compound & space group & theory & theoretical band gap Eg [eV] \\
\hline
Mo(OH)3·H2O & Pc & r2SCAN+U+rVV10 & 3.64 \\
LiScS2 (lithium scandium sulfide) & Cm & hybrid DFT (HSE06) & 1.85 \\